When substitutional Ti on the Pb site in tetragonal PbSe2 (I4/mcm) (1 out of 8) is calculated with PBEsol+DMFT, the largest paramagnetic-state d-shell local moment at long times is 1.710 μ_B and the max. instantaneous d moment is 2.109 μ_B.
When orthorhombic PbO2 (Pnma) is calculated with MS-B86bl (remark: doubtful: the average over energy may be far from the value at the Fermi level itself, and can even change the other way), the average DOS within approximately ±0.4 eV of the Fermi level is 0.590 states/eV per atom.
When cubic Hf2CuGa (Fm-3m) is calculated with r2SCAN+SOC, the ΔEf is -0.30 eV per atom.
We ran PET-OMat-S (machine-learned potential) on Pt substituting for Si in chalcopyrite MgSiAs2 (I-42d) (1 in 16) and found that its substitution energy E_sub is 1.34 eV.
We ran HSE06 hybrid DFT on a neutral O vacancy (3-fold site) in NiVO4 (C2/c) (36-atom cell, from the pure elements) (remark: doubtful: it includes the strain energy of another functional's geometry) and found that its formation enthalpy is -0.55 eV.
When a neutral Li vacancy (next to 6 Cl) in Li4Cl3Br (Pm-3m) (32-atom cell, from the pure elements) is calculated with PET-OMAD-S+D3(BJ) (machine-learned potential), the formation enthalpy is 3.55 eV.
When a neutral Se vacancy (site 4 of 8) in a sheet of Zr2TaSnSe8 (36-atom cell) is calculated with r2SCAN+SOC, the average DOS within approximately ±0.4 eV of the Fermi level is 0.201 states/eV per atom.
We ran PET-OMat-S (machine-learned potential) on monoclinic InAlBP3 (Cm) and found that its K0 is 89 GPa.
We ran MACE-MPA-0 (machine-learned potential) on orthorhombic Ti3GaO (Cmcm) and found that its average volume per atom is 13.6 Å^3/atom.
We ran r2SCAN meta-GGA on a (10-11) film of FeSn (about 8 Å thick, with Ge for the outermost Sn) and found that its calculated band gap is 0.00 eV.
We ran HISS+SOC on a (101) slab of tetragonal Ba4SnP (P4/mmm) (18.2 Å thick film) and found that its average DOS within approximately ±0.2 eV of the Fermi level is 0.497 states/eV per atom.
When a neutral Cu interstitial in monoclinic InGa4AsSb4 (Cm) (supercell size: 30 atoms, reference: pure elements) is calculated with GGA-PBEsol (remark: doubtful), the formation enthalpy is 1.25 eV.
We ran HSE06 hybrid DFT on CaLa9Y2 (P4/mmm) and found that its average DOS within approximately ±0.4 eV of the Fermi level is 1.242 states/eV per atom.
We ran BEEF-vdW on tetragonal RbAgBr3 (I4/m) and found that its average DOS within approximately ±0.4 eV of the Fermi level is 0.320 states/eV per atom.
We ran DFT-LDA on Hf2WTiO8 (Imm2) (remark: doubtful: it includes the strain energy of another functional's geometry) and found that its ΔEf is -3.34 eV per atom.
We ran r2SCAN meta-GGA on a neutral Al monovacancy (site 2 of 3) in rhombohedral ordered In0.4Al0.6N (R3m) (calculated in a cell of 40 atoms) and found that its calculated largest gap near EF is 0.898 eV and its calculated highest occupied to lowest unoccupied eigenvalue gap is 0.000 eV.
When LaNiP (P63/mmc) is calculated with r2SCAN+rVV10, the average DOS within approximately ±0.4 eV of the Fermi level is 0.517 states/eV per atom.
When substitutional Mo on the Ti site in Ti2ZnN MAX phase (1 out of 16) is calculated with DFT-LDA (remark: doubtful: it includes the strain energy of another functional's geometry), the substitution energy E_sub is 1.53 eV.
We ran GGA-PBEsol on a neutral P vacancy (site 1 of 3) in Hf2Co12P7 (P-6) (42-atom cell, from the pure elements) and found that its formation enthalpy is 3.29 eV.
When a neutral S monovacancy (site 2 of 2) in orthorhombic Cd2Zn2S3Se (Fmm2) (calculated in a cell of 32 atoms) is calculated with r2SCAN+D3(BJ)-ATM, the calculated largest gap near EF is 1.788 eV and the calculated highest occupied to lowest unoccupied eigenvalue gap is 1.788 eV.
When a (11-20) slab of trigonal Ru4RhNi (P3m1) (5.3 Å thick film) is calculated with r2SCAN meta-GGA (remark: doubtful), the spin polarisation of the electronic states near the Fermi level is 1.00 % and the largest atomic spin magnetic moment is 1.391 μ_B.
When substitutional Si on the Pt site in L12 Pt3Al (8.33% Si-doped) is calculated with r2SCAN meta-GGA, the average DOS within approximately ±0.4 eV of the Fermi level is 0.236 states/eV per atom.
We ran rev-vdW-DF2 on a neutral Pt monovacancy (next to 4 Al, 4 Mn and 4 Ti) in tetragonal Ti2MnPt2PdAl2 (P-4m2) (supercell size: 32 atoms, reference: pure elements) (remark: doubtful: it includes the strain energy of another functional's geometry) and found that its formation enthalpy is 2.72 eV.
We ran r2SCAN+D3(BJ)-ATM on a (010) slab of monoclinic Rh5Cu (C2/m) (7.5 Å thick film) and found that its WF is 5.08 eV.
When a (100) slab of triclinic CuClI (P-1) (12.0 Å thick film) is calculated with HSE06 hybrid DFT (remark: doubtful: it includes the strain energy of another functional's geometry), the E_surf is 0.32 J m⁻².
When a (100)-cut slab of CaFeC (about 12 Å thick, orientation given in the ordered crystal's axes, with yttrium in place of the outermost calcium) is calculated with r2SCAN meta-GGA, the WF is 3.67 eV.
When substitutional P on the Si site (site 2 of 5) in monoclinic Ge6Si5C (Pm) (1 out of 10) is calculated with HSE06 hybrid DFT, the substitution energy E_sub is 0.22 eV.
We ran SevenNet-l3i5 (machine-learned potential) on the (100) surface of SmZn2Al2 (I4/mmm) (6.2 Å film) (remark: not the ground state) and found that its E_surf is 1.05 J m⁻².
When substitutional Si on the Al site (next to 6 Al, 2 Nb and 4 Ti) in monoclinic Ti4NbAl5 (Cm) (1 out of 15) is calculated with r2SCAN meta-GGA, the average DOS within approximately ±0.4 eV of the Fermi level is 0.700 states/eV per atom.
When a (110) slab of cubic CaZnSn (F-43m) (7.0 Å thick film) is calculated with r2SCAN+D3(BJ)-ATM, the electron affinity χ is 3.77 eV.
When a (001) slab of monoclinic Sr4GaBi (C2/c) (12.3 Å thick film) is calculated with HSE06 hybrid DFT (remark: doubtful: it includes the strain energy of another functional's geometry), the E_surf is 0.45 J m⁻².
When orthorhombic ordered K0.2Na0.8I (Immm) is calculated with PET-OMat-S (machine-learned potential), the ΔEf is -1.41 eV per atom.